Calculated properties

am-HfO₂ with a surface OH concentration of 6.7 per nm², O atom (bonded to Mo) of intact adsorbed MoOCl4, surface concentration Γ = 0.84 nm⁻² | PBEsol ΔSCF on r²SCAN+rVV10 geometries (remark: its lab check passed, but had no case like this; one small patch, and a learned potential made the glass; at best metastable, as a reacted form is lower; a bond of the surface opens; less sure, as electrons probably drifted into a level that the hole pulls down) | O 1s XPS binding energy referred to the vacuum level of the surface before adsorption and calibrated to a single measured peak 536.22 eV | O 1s chemical shift referenced to the substrate's own O 1s line 1.71 eV
SiO₂ (amorphous, dried, strained and exposed Si, free OH: 1.4/nm²), O atom (in CH3O3S; bonded to S, and to Si of the surface) of reacted MeSO3H (split into CH3O3S (on Si) and H (on O)), surface concentration Γ = 0.69 nm⁻² | r²SCAN ΔSCF on r²SCAN+rVV10 geometries (remark: its lab check passed, but had no case like this; one small patch, and a learned potential made the glass; the surface is metastable, as it has a lower form; other products may be lower) | O 1s XPS binding energy referred to the vacuum level of the surface before adsorption and calibrated to a single measured peak 539.38 eV | O 1s chemical shift referenced to the substrate's own O 1s line 1.22 eV | initial-state contribution to the O 1s core-level shift relative to the substrate peak 1.36 eV | core-hole screening contribution to the O 1s BE shift relative to the substrate signal -0.14 eV
hydroxylated α-Al2O3(0001), with 15.3 bridging OH per nm², O atom (in C6H15O3Si; bonded to C and Si; accepting an H bond from O; one of 3 alike) of the adsorbed product of the step O-H* + Si(OEt)4 → O-Si(OEt)3* + EtOH, coverage 0.73 per nm² | r²SCAN ΔSCF on r²SCAN+rVV10 geometries (remark: its lab check passed, but had no case like this; the product may have lower forms) | O 1s XPS binding energy referred to the vacuum level of the surface before adsorption and calibrated to a single measured peak 536.85 eV | O 1s chemical shift referenced to the substrate's own O 1s line 2.61 eV | initial-state contribution to the O 1s core-level shift relative to the substrate peak 2.04 eV | core-hole screening contribution to the O 1s BE shift relative to the substrate signal 0.57 eV
am-InGaZnO₄ with a surface OH concentration of 6.9 per nm², surface O atom (bonded to H and Ga, and to Ga of the adsorbate; donating an H bond to O; 0.2 Å below the adsorbate-free surface's top heavy atom) beside intact adsorbed GaCl3, surface concentration Γ = 0.86 nm⁻² | PBEsol ΔSCF on r²SCAN+rVV10 geometries (remark: its lab check passed, but had no case like this; one small patch, and a learned potential made the glass; the surface is metastable, as it has a lower form; at best metastable, as a reacted form is lower) | O 1s XPS binding energy referred to the vacuum level of the surface before adsorption and calibrated to a single measured peak 537.53 eV | O 1s chemical shift referenced to the substrate's own O 1s line 2.88 eV
Si(111), with one H on each top Si atom, O atom (in Cl2HMoO2; bonded to Mo) of reacted MoO2Cl2 (split into Cl2MoO (on H and Si) and O (on Si)), coverage 0.87 per nm² | r²SCAN ΔSCF on r²SCAN+rVV10 geometries (remark: its lab check passed, but had no case like this; other products may be lower; less sure, as electrons probably drifted into a level that the hole pulls down) | O 1s XPS binding energy referred to the vacuum level of the surface before adsorption and calibrated to a single measured peak 535.69 eV
TiN(001)/a-HfO₂/TiN(001) MIM structure with 5.2 added oxygen atoms per nm², O atom (bonded to 1 H at 0.97 Å, 1 Ti at 2.00 Å and 1 Hf at 2.39 Å; bonded to the added H; 2.1 Å into the amorphous HfO2 from the electrode's outer plane) at interstitial H (2.4 Å into the amorphous HfO2 from the electrode's outer plane) in a stack | LAK ΔSCF on r²SCAN geometries (remark: atoms' shifts narrowly missed their lab check; one small model of the interface; the stack has a lower, rebuilt form; the oxide's binding energies are probably too high) | EB(O 1s) relative to EF, calibrated to one measured peak 531.30 eV
bare Ru(0001), O atom (in CO; bonded to C; one of 2 alike) of reacted Cr(CO)6 (split into C4CrO4 (on Ru) and 2 × CO (on Ru)), coverage 0.99 per nm² | PBEsol ΔSCF on r²SCAN+rVV10 geometries (remark: its lab check passed, but had no case like this; other products may be lower) | EB(O 1s) (EF = 0, calibrated to one experimental line) 530.37 eV
hydroxylated monoclinic ZrO2(-111), with 4.5 bridging OH per nm², O atom (bonded to Ru; accepting an H bond from O; one of 2 alike) of intact adsorbed RuO4, coverage 0.75 per nm² | HSE06 ΔSCF on r²SCAN+rVV10 geometries (remark: its lab check passed, but had no case like this; a bond of the surface opens; less sure, as electrons probably drifted into a level that the hole pulls down) | O 1s XPS binding energy referred to the vacuum level of the surface before adsorption and calibrated to a single measured peak 535.90 eV | O 1s chemical shift referenced to the substrate's own O 1s line 1.27 eV
uncovered (0001) face of cobalt, O atom (in CO; bonded to C) of reacted W(CO)6 (split into C5O5W (on Co) and CO (on Co)), surface concentration Γ = 1.19 nm⁻² | PBEsol ΔSCF on r²SCAN+rVV10 geometries (remark: its lab check passed, but had no case like this; other products may be lower) | EB(O 1s) (EF = 0, calibrated to one experimental line) 531.96 eV